Calculated properties

Within r²SCAN+U, MnRhTeO6 [P-31c] is found to have a shear modulus of 51.9 GPa, a Young's modulus E of 136 GPa, a transverse contraction ratio of 0.31, a D_calc of 6.21 g/cm^3, a K of 107 GPa and an AU of 1.7.
PbLuCuSe₃ [Cmcm, orthorhombic] was studied in r²SCAN + SOC, where its Eg (r2SCAN+SOC) equals 0.95 eV.
Within r2SCAN meta-GGA, Fe4Al3Si [P4/mmm] is found to have a net magnetic moment μ of 0.0 Bohr magnetons per atom.
Within r²SCAN+rVV10, RbTbSe₂ [R3̄m, rhombohedral] is found to have an electron mass m* in the basal (ab) plane of 0.45 m₀ and an effective electron mass in the c direction of 0.68 m₀.
Y₄GaCTe [Cmcm, orthorhombic] was studied in r2SCAN meta-GGA, where its average Y Bader charge equals 1.57 e, its average Ga Bader charge equals -2.27 e, its average C Bader charge equals -2.32 e and its average Te Bader charge equals -1.70 e.
Sc₄HfN₄ [I4/m, tetragonal] was studied in r2SCAN meta-GGA, where its occupation n_3d per Sc atom equals 1.6, its centroid of the occupied Sc 3d PDOS (EF = 0) equals -3.34 eV, its occupation n_5d per Hf atom equals 2.5, its centroid of the occupied Hf 5d PDOS (EF = 0) equals -3.22 eV, its occupation n_2p per N atom equals 4.2 and its centroid of the occupied N 2p PDOS (EF = 0) equals -4.33 eV.
LaPd2Ga2 [I4/mmm] was studied in r2SCAN meta-GGA, where its average volume per atom equals 20 Å³/atom.
Within r2SCAN meta-GGA, Cu₂Ge [Pnma, orthorhombic] is found to have an ε′(633 nm) of -20 and an ε2 at 633 nm of 14.
Ba₆Ge₂ON [P2₁/c, monoclinic] was studied in r²SCAN+rVV10, where its Ba 5d partial density of states at the Fermi level per eV per Ba atom equals 0.32, its Ge 4s partial density of states at the Fermi level per eV per Ge atom equals 0.010, its Ge 4p partial density of states at the Fermi level per eV per Ge atom equals 2.38, its O 2p partial density of states at the Fermi level per eV per O atom equals 0.023 and its N 2p partial density of states at the Fermi level per eV per N atom equals 0.16.
ZnIn₄Ga₃ [C2/m, monoclinic] was studied in r2SCAN meta-GGA, where its calculated band gap Eg equals 0.0 eV.
Within r2SCAN meta-GGA, V₂Ni₃Pd₂ [C2/m, monoclinic] is found to have an occupation n_3d per V atom of 3.9, a centroid of the occupied V 3d PDOS (EF = 0) of -2.22 eV, an occupation n_3d per Ni atom of 8.8, a centroid of the occupied Ni 3d PDOS (EF = 0) of -1.95 eV, an occupation n_4d per Pd atom of 9.2 and a centroid of the occupied Pd 4d PDOS (EF = 0) of -3.91 eV.
Within r2SCAN meta-GGA, TiCoNiSi [F4̄3m, cubic] is found to have an ε′(633 nm) of 7.0 and an ε2 at 633 nm of 11.